DFT results

| Crystal | Space group | Method | Remark | Net moment [μB per atom] |
|---|---|---|---|---|
| Cu3InTe4 | P-4m2 | r²SCAN | - | 0.00 |
| Gd6TeO12 | R-3 | r²SCAN | - | 0.00 |
| Y3ScO | Pm-3m | r²SCAN | - | 0.00 |
| BaGa2Te2Se2 | Cccm | HSE | - | 0.00 |
| CuSiAsS | R3m | HSE | - | 0.00 |
| Ba2LaMn2O7 | I4/mmm | r²SCAN | - | 0.00 |
| SiTe | P-3m1 | rev-vdW-DF2 | - | 0.00 |
| La3MgN | Pm-3m | GGA-PBEsol | - | 0.00 |
| lithium chromium diphosphate (LiCrP2O7) | P21 | r2SCAN+U | the magnetic order is undecided | 0.27 |
| Ho5S4 | R-3m | r²SCAN | 4f moments left out; the magnetic order is undecided | 0.00 |
| Ag2CdGeSe4 | Pc | r2SCAN+rVV10 | - | 0.00 |
| La6CoPb2 | Fm-3m | r²SCAN | - | 0.00 |
| Ba2Sr5B4S13 | C2/c | HSE | - | 0.00 |
| boron nitride (BN) | P63/mmc | r2SCAN+rVV10 | - | 0.00 |
| CaO3 | Aea2 | r²SCAN | - | 0.00 |
| elpasolite Rb2NaGaF6 | - | HSE | - | 0.00 |